DFT results

AuBr₂Ca₆N₃ (P3̄m1, No. 164) by r2SCAN -> mean Bader charge (Ca) 1.43 e, mean Bader charge (Au) -0.86 e, mean Bader charge (N) -2.02 e, mean Bader charge (Br) -0.84 e
BiMnO₅P (P2₁/c, No. 14) by r²SCAN+U -> mean Bader charge (Bi) 2.00 e, mean Bader charge (Mn) 1.60 e, mean Bader charge (P) 3.86 e, mean Bader charge (O) -1.49 e
LiTaO₃ (lithium tantalate) (P4mm, No. 99) by r2SCAN -> mean Bader charge (Li) 0.92 e, mean Bader charge (Ta) 3.03 e, mean Bader charge (O) -1.32 e
Ca6AgAl (I4/mmm) by r2SCAN -> mean Bader charge (Ca) 0.69 e, mean Bader charge (Ag) -1.87 e, mean Bader charge (Al) -2.26 e
Ni2RhZn6 (P-3m1) by r2SCAN -> mean Bader charge (Ni) -0.23 e, mean Bader charge (Rh) -0.67 e, mean Bader charge (Zn) 0.19 e
Co₃CuSb₁₂ (R3̄, No. 148) by r2SCAN -> mean Bader charge (Co) -0.22 e, mean Bader charge (Cu) -0.09 e, mean Bader charge (Sb) 0.06 e
Ta8B11 (Imm2) by r2SCAN -> mean Bader charge (Ta) 1.32 e, mean Bader charge (B) -0.96 e
As₂H₃NaO₇ (C2/m, No. 12) by r2SCAN -> mean Bader charge (Na) 0.90 e, mean Bader charge (H) 0.64 e, mean Bader charge (As) 2.87 e, mean Bader charge (O) -1.22 e
C₂Ge₂TaTi₃ (P3m1, No. 156) by r2SCAN -> mean Bader charge (Ti) 1.53 e, mean Bader charge (Ta) 1.43 e, mean Bader charge (Ge) -0.99 e, mean Bader charge (C) -2.03 e
AgCu₈Se₆ (R3̄, No. 148) by r2SCAN -> mean Bader charge (Ag) 0.44 e, mean Bader charge (Cu) 0.36 e, mean Bader charge (Se) -0.55 e
C₁₆H₁₄N₂O₄Pb (C2/c, No. 15) by r²SCAN+rVV10 -> mean Bader charge (N) -1.32 e, mean Bader charge (H) 0.07 e, mean Bader charge (Pb) 1.44 e, mean Bader charge (C) 0.34 e, mean Bader charge (O) -1.28 e
C₇H₉BrCuN (C2/c, No. 15) by r²SCAN+rVV10 -> mean Bader charge (N) -1.33 e, mean Bader charge (H) 0.05 e, mean Bader charge (Cu) 0.57 e, mean Bader charge (C) 0.13 e, mean Bader charge (Br) -0.59 e
Fe₄PdPt₅ (P4/mmm, No. 123) by r2SCAN -> mean Bader charge (Fe) 0.80 e, mean Bader charge (Pd) 0.07 e, mean Bader charge (Pt) -0.65 e
MoNb₆Ru (Pm3̄, No. 200) by r2SCAN -> mean Bader charge (Nb) 0.47 e, mean Bader charge (Mo) -1.04 e, mean Bader charge (Ru) -1.75 e
Ca₂MoO₆Ti (P1̄, No. 2) by r²SCAN+U -> mean Bader charge (Ca) 1.60 e, mean Bader charge (Ti) 2.37 e, mean Bader charge (Mo) 2.35 e, mean Bader charge (O) -1.32 e
Ba₃Cu₂HgO₁₀SrTl₂ (I4mm, No. 107) by r²SCAN+U -> mean Bader charge (Tl) 1.40 e, mean Bader charge (Ba) 1.55 e, mean Bader charge (Sr) 1.61 e, mean Bader charge (Cu) 1.11 e, mean Bader charge (Hg) 0.68 e, mean Bader charge (O) -1.20 e